Simulation summary

1. amorphous InGaZnO4 (cooled at 3 K/ps), O atom (bonded to 1 In, 1 Ga and 2 Zn; 2.52 Å from the defect) at an O vacancy (charge +2; the missing O was bonded to 2 Ga and 2 Zn; nearest metals Ga at 2.1 Å, Zn at 2.2 Å, Zn at 2.3 Å, Ga at 2.3 Å and In at 3.4 Å): DFT (r2SCAN) (remark: such values missed their lab check; a learned potential made the glass) ¹⁷O C_Q 1.08 MHz, asymmetry parameter of the nuclear quadrupole interaction 0.35
2. H2S adsorbed on α-cristobalite SiO2(101) with 2.4 OSiMe3 and 2.4 OH per nm², coverage 0.61 per nm², intact: r2SCAN+rVV10 (remark: one of several forms of this termination) shortest donor-H-to-acceptor distance in S-H···O hydrogen bonds from the adsorbate 2.15 angstrom, largest change in S-H bond length on adsorption 0.007 angstrom
3. amorphous-phase HfO2, reaction Hf-O + H2O → Hf-OH + H-O of one molecule with one Hf-O bond, adsorbate-free starting structure, one typical 2.48 Å bond, first shell of the target Hf: 7 O, of the leaving O: 3 Hf at 96° and 138° to the bond: r2SCAN+rVV10 (remark: a learned potential made the glass) net Bader charge of the hafnium atom under attack 2.63 e, atoms-in-molecules (AIM) net charge of the leaving oxygen -1.32 e
4. In-Zn-O in the amorphous phase (In:Zn at. ratio 1:1), O atom (bonded to 2 In and 1 Zn; 2.81 Å from the defect) at interstitial H (charge -1; as H on metal; nearest metals Zn at 1.7 Å, In at 1.9 Å, Zn at 2.5 Å, Zn at 3.2 Å and In at 3.3 Å): DFT (r2SCAN) (remark: such values missed their lab check; a learned potential made the glass; usually not the lowest form at this charge) ¹⁷O C_Q 4.83 MHz, asymmetry parameter of the nuclear quadrupole interaction 0.70
5. cyclo[CCH(O)CH2CH2CCHCH2CH]* → CCHCH2CHCCH2CH2CHO* on Ru(0001): RPBE//rev-vdW-DF2 forward barrier E_a,fwd, referenced to the adsorbed reactant 0.45 eV
6. dissociation of gas-phase TeCl(SH)⁺ into Te(SH)⁺ and Cl: ωB97M-V//ωB97X-D3(BJ) (remark: not checked against measurements; a ground state's spin is unsure) dissociation energy (T = 0 K) 2.52 eV
7. dissociation of adsorbed AlH3Cl into adsorbed AlH2Cl and H on the Al/Sc-terminated Al3Sc(111) surface: rev-vdW-DF2 (remark: this method missed its lab check; the saddle has no imaginary mode on a rigid slab; the saddle is mainly another motion than the bond's breaking) forward barrier E_a,fwd, referenced to the adsorbed reactant 0.00 eV
8. Pca21-phase HfO2 doped with 12.5% Y and 6.25% Ge (cation-site basis) and containing 3.12% compensating O vacancies (O-site basis), zero stress, single Hf26Y4Ge2O62 SQS, lowest-energy unconstrained switching path found, 32 f.u. reversed: r2SCAN+rVV10 (remark: not checked against measurements) ferroelectric switching barrier 20.8 meV per formula unit
9. 4H-CSi, nickel substituting for silicon (Ni_Si), 4H polytype, charge 0, spin 1, on the hexagonal site of Si, about Cs symmetry, nucleus: Si with 4 C at 1.87 to 1.89 Å, 3.11 Å from the atom with the most spin, mean of 2 alike: DD-PBE0 on HSE06 geometries site spin magnetisation (Voronoi-cell integration) 0.015 electrons
10. otherwise H-covered Ge(001) with a (2×1) reconstruction, reaction BH3(g) → BH2* + H* (dissociative adsorption) at the two atoms of one dimer (bare Ge and bare Ge), cell cross-section 2.56 nm² parallel to the surface: r2SCAN+rVV10 (remark: not checked against measurements) adsorption energy of the reactant before it reacts (negative values mean binding) -1.57 eV
11. bare Rh(111) surface, C atom (bonded to 3 H and N; one of 3 alike) of intact adsorbed NMe3, surface concentration Γ = 1.01 nm⁻²: r2SCAN ΔSCF on r2SCAN+rVV10 geometries (remark: its lab check passed, but had no case like this) carbon 1s electron binding energy below the Fermi level after calibration against a single experimental peak 285.50 eV
12. the reaction Ir(acac)(CO)2* → Ir(CH3C(O)CC(CH3)O)(CO)2* + H* on Ir(111) precovered with 6.2 CH3 per nm², 1.61 nm² cell, acac: acetylacetonate: rev-vdW-DF2 (remark: the barrier may be too high, as the path starts above the reactants' lowest state) TS C···H distance (bond cleavage) 1.50 angstrom, ν_imag of the transition state (magnitude, slab frozen) 677 cm^-1, total net Bader charge of the adsorbed species in the TS geometry -0.35 e, zero-point energy contribution to the forward activation barrier -0.19 eV
13. Sr + La system (two neutral atoms in free space), b = 0 trajectory on the lowest electronic state found, as a function of relative translational energy: scalar-relativistic PBE0 (remark: not checked against measurements) closest-approach distance at 1 eV 2.468 angstrom, closest-approach distance at 3 eV 2.210 angstrom, closest-approach distance at 10 eV 1.901 angstrom, closest-approach distance at 30 eV 1.601 angstrom, closest-approach distance at 100 eV 1.265 angstrom, closest-approach distance at 300 eV 0.970 angstrom
14. pristine W(110), bis(tert-butylimido)bis(dimethylamido)molybdenum adsorbed on a full inhibitor layer of (dimethylamino)trimethylsilane (bound by SiMe3(NMe2) → SiC5H14N* + ½ H2; 2.0 per nm²), cell footprint 1.48 nm²: optB88-vdW//r2SCAN+rVV10 (remark: not checked against measurements; its electronic state is in doubt) ΔE_ads for the molecularly adsorbed state (negative = stable) -0.96 eV
15. C dangling bond with three Si neighbors and an added H atom near the polar 4H-SiC/SiO2 interface, d = 0.9 Å into 4H-SiC, interface 2: SiO2/C-face 4H-SiC(000-1): DFT (r2SCAN) (remark: one site in one model; this method missed its lab check) equilibrium C-H bond length, charge state 0 1.095 angstrom, C-H stretch harmonic vibrational frequency in the 0 charge state 3048 cm^-1, anharmonic ν̃(C–H) stretch, charge state 0 2930 cm^-1, harmonic C–D stretching frequency, charge state 0 2238 cm^-1, C-D stretch frequency including anharmonicity, defect charge 0 2174 cm^-1
16. pre-reaction complex of the gas-phase oxidative addition Ru(CO)3 + HCl → RuHCl(CO)3, singlet state: ωB97X-D3(BJ) Cl–H distance (bond broken in the reaction) 1.29 angstrom, MBO of the Cl–H bond that breaks in the reaction 0.94, d(Ru–Cl) for the bond formed by the reaction 2.48 angstrom, bond order (Mayer) of the Ru–Cl bond formed on going from reactants to products 0.33, d(Ru–H) for the bond formed by the reaction 3.07 angstrom, bond order (Mayer) of the Ru–H bond formed on going from reactants to products 0.00
17. Si (Fd-3m, cubic), Al on an interstitial site at the 90° Lomer dislocation, Burgers vector 1/2⟨110⟩, line along ⟨110⟩, glide plane (001), core structure: 5/7 ring, one defect per 15.4 Å of line: HSE06 on r2SCAN geometries (remark: not checked against measurements; the crystal between the cell's cores is strongly sheared) stable q (core site, E_F − E_V = E_g/2) -1 e, ground-state charge of the defect in bulk material away from the dislocation, E_F at the middle of the band gap 1 e, ε(+1/-1) − E_VBM,bulk at the core 0.48 eV, charge transition level ε(+2/+1) in the bulk, relative to the VBM 0.22 eV
18. the reaction HCN* → CH* + N* on Si-terminated MnP-type RhSi(011) (axes b < a < c): RPBE//rev-vdW-DF2 forward barrier E_a,fwd, referenced to the adsorbed reactant 2.44 eV, TS energy vs. gas-phase reactant 1.97 eV
19. dissociation of surface-bound cyclo[CCCHCHCH] into cyclo[CCCCHCH]* and H* on RuAl(100) terminated by Al: harmonic transition-state theory on rev-vdW-DF2 (remark: this method missed its lab check on barriers) log10 of the rate constant of the forward reaction in s⁻¹ at 200 °C -8.5, log10 of the rate constant of the forward reaction in s⁻¹ at 300 °C -4.7, log10 of the rate constant of the forward reaction in s⁻¹ at 400 °C -1.9, log10 of the backward rate constant in site⁻¹ s⁻¹ at 300 °C and unit coverages 5.8
20. thallium copper sulfide (TlCu4S3) (P4/mmm, tetragonal), crystal structure from r2SCAN: r2SCAN + SOC + Boltzmann transport with a constant mean free path (remark: the same calculation in r2SCAN missed its lab check; so anisotropic that a polycrystal's value can lie far from the mean) initial slope dρ_H/dB of the ordinary Hall resistivity for B ∥ a at 295 K (negative if electron-like) 6.11 ×10⁻¹⁰ m³/C, 295 K low-field ordinary Hall coefficient (B along c, electrons negative, holes positive) 7.62 ×10⁻¹⁰ m³/C, ordinary R_H at 295 K (low-field limit, directional average, negative if electron-like) 6.61 ×10⁻¹⁰ m³/C
21. anatase cell of 24 TiO2 units in which indium replaces 2 of the titanium atoms and 1 oxygen atom is missing, Pmm2 symmetry, lowest in energy of the configurations tested, relaxed at zero stress, axes as in ideal anatase (a ≤ b): DFT-PBEsol (remark: not checked against measurements; includes local shifts around the defects) mean Ti polar displacement ⟨u_a⟩ 0.000 angstrom, avg. Ti polar shift ∥ b 0.000 angstrom, polar displacement parallel to c averaged over titanium sites 0.009 angstrom
22. bare α-Al2O3 (0001) substrate, surface Al atom (bonded to 3 O, and to N of the adsorbate; 0.2 Å above the adsorbate-free surface's top heavy atom) beside intact adsorbed N2, surface concentration Γ = 0.73 nm⁻²: HSE06 ΔSCF on r2SCAN+rVV10 geometries (remark: its calibration, in a metal, may not carry over) Al 2p3/2 binding energy (referenced to the vacuum level of the adsorbate-free surface, calibrated to one measured line) 78.94 eV
23. outward diffusion of H at the stepped Mo(321) surface, 1.8 H atoms/nm², from its most stable site up to 2.15 Å deep to that on the surface, no tunneling: BEEF-vdW + harmonic transition-state theory on rescaled rev-vdW-DF2 geometries and vibrations log₁₀ k (T = 200 °C, k in s⁻¹) 12.4, log₁₀ k (T = 300 °C, k in s⁻¹) 12.5, log₁₀ k (T = 400 °C, k in s⁻¹) 12.7
24. CH3CHCH2* on Si-terminated PtSi(011) (setting with b < a < c): detailed balance with unit sticking on optB88-vdW//rev-vdW-DF2 (remark: the same calculation in rev-vdW-DF2 missed its lab check on binding energies) log10 of the desorption rate constant in s⁻¹ at 200 °C 0.4, log10 of the desorption rate constant in s⁻¹ at 300 °C 3.5, log10 of the desorption rate constant in s⁻¹ at 400 °C 5.6